At the PBEsol level, Ge substituting for Al in Y6Al2O (Fm-3m) (25% Ge) shows an electronic DOS in a window of about ±0.4 eV centered on the Fermi energy of 0.892 states/eV per atom.
According to BLYP, Ta₂NbW₅ (P2/m, monoclinic) has an electronic DOS in a window of about ±0.4 eV centered on the Fermi energy of 0.544 states/eV per atom.